We ran PBEsol on C2 In1 Sc1 Sn1 (P-4m2, #115) and found that its formation energy is 0.9 eV atom⁻¹.
We ran PBEsol on CdZnSeTe (P3m1) and found that its formation energy is -0.4 eV atom⁻¹.
We ran PBE on Al4 Ti1 W1 (Amm2, #38) and found that its formation energy is -0.2 eV atom⁻¹.
We ran vdW-DF-cx on Cd3 Se4 Zn1 (Cmmm, #65) (remark: doubtful: it includes the strain energy of another functional's geometry) and found that its formation energy is -0.5 eV atom⁻¹.
When Al1 In4 Sb5 (R3m, #160) is calculated with PBEsol (remark: doubtful: it includes the strain energy of another functional's geometry), the formation energy is -0.1 eV atom⁻¹.
When Mo1 Se4 W1 (P-6m2, #187) is calculated with LDA (remark: doubtful: it includes the strain energy of another functional's geometry), the formation energy is -0.6 eV atom⁻¹.
When S2 Se6 Ta1 W3 (Pm, #6) is calculated with LDA (remark: doubtful: it includes the strain energy of another functional's geometry), the formation energy is -0.8 eV atom⁻¹.
We ran PET-MAD-S 1.6 (machine-learned potential) on In1 Li3 (I4/mmm, #139) and found that its formation energy is -0.3 eV atom⁻¹.
When CuCd2ZnO4 (Amm2) is calculated with PW91 (remark: doubtful: it includes the strain energy of another functional's geometry), the formation energy is -0.9 eV atom⁻¹.
When Nb1 S4 Ti1 (Pmn21, #31) is calculated with LAK (remark: doubtful: it includes the strain energy of another functional's geometry), the formation energy is -1.2 eV atom⁻¹.
We ran SevenNet-l3i5 (machine-learned potential) on TiSiO4 (P21/c) and found that its formation energy is -2.8 eV atom⁻¹.
We ran SCAN on O6 Pb2 Ru1 Ta1 (P4/mmm, #123) (remark: doubtful: it includes the strain energy of another functional's geometry) and found that its formation energy is -1.8 eV atom⁻¹.
We ran PET-OMAD-S (machine-learned potential) on B1 Ga1 N3 Sb1 (P3m1, #156) and found that its formation energy is 0.1 eV atom⁻¹.
We ran r2SCAN on Ni1 Pt1 Si1 (F-43m, #216) (remark: doubtful: it includes the strain energy of another functional's geometry) and found that its formation energy is -0.2 eV atom⁻¹.
When Br1 Cs1 I2 Sn1 (Imma, #74) (Imma configuration) is calculated with r2SCAN, the formation energy is -1.3 eV atom⁻¹.
When Sb4 Si3 (Fd-3m, #227) is calculated with r2SCAN, the formation energy is 0.4 eV atom⁻¹.
When Mo2 Ni1 (P-3m1, #164) is calculated with r2SCAN (remark: doubtful: it includes the strain energy of another functional's geometry), the formation energy is 0.3 eV atom⁻¹.
In the lab, SiO2 (alpha quartz, P3121) shows a formation enthalpy of -910.7 kJ/mol (single crystal, 298.15 K). We ran PBE on orthorhombic tridymite (SiO2) (C2221) (remark: doubtful: it includes the strain energy of another functional's geometry) and found that its formation energy is -2.8 eV atom⁻¹.
When Bi1 Nb1 S6 Sr1 (P312, #149) is calculated with RPBE (remark: doubtful: it includes the strain energy of another functional's geometry), the formation energy is -0.6 eV atom⁻¹.
We ran PET-MAD-S 1.6 (machine-learned potential) on Br1 N1 Pb2 (R-3m, #166) and found that its formation energy is -0.1 eV atom⁻¹.
When zinc metagermanate (ZnGeO3) (Cm, #8) is calculated with PBEsol (remark: doubtful: it includes the strain energy of another functional's geometry), the formation energy is -1.4 eV atom⁻¹.
We ran LDA on Ga1 In3 S4 (I-42m, #121) (remark: doubtful: it includes the strain energy of another functional's geometry) and found that its formation energy is -0.5 eV atom⁻¹.
When Si9 Sn1 W5 (Fmm2, #42) is calculated with PBE, the formation energy is -0.2 eV atom⁻¹.
We ran MACE-MPA-0 (machine-learned potential) on Cs1 Hf2 O6 Y1 (P4/mmm, #123) and found that its formation energy is -3.3 eV atom⁻¹.
When B1 In1 P2 (R3m, #160) is calculated with r2SCAN, the formation energy is 0.1 eV atom⁻¹.
When Al2 In2 N3 Sb1 (P3m1, #156) is calculated with r2SCAN+D3(BJ), the formation energy is -0.6 eV atom⁻¹.
We ran rev-vdW-DF2 on sodium tetrafluoroscandate (NaScF4) (R-3m, #166) (remark: doubtful: it includes the strain energy of another functional's geometry) and found that its formation energy is -3.6 eV atom⁻¹.
When Ag1 Cl4 In1 (C2/m, #12) is calculated with LDA, the formation energy is -1.1 eV atom⁻¹.
We ran PBE on BaInSb (I41md) (remark: doubtful: it includes the strain energy of another functional's geometry) and found that its formation energy is -0.6 eV atom⁻¹.
When NaAlTe2 (Amm2) is calculated with LDA, the formation energy is -0.5 eV atom⁻¹.
We ran PBEsol on Ge1 Sb2 Se1 Te3 (R3m, #160) and found that its formation energy is 0.0 eV atom⁻¹.
When SnSSe (C2) (C2 order) is calculated with PBE+D3 (remark: doubtful: it relaxed to a cell whose proportions differ from the given one's by over 8%), the formation energy is -0.3 eV atom⁻¹.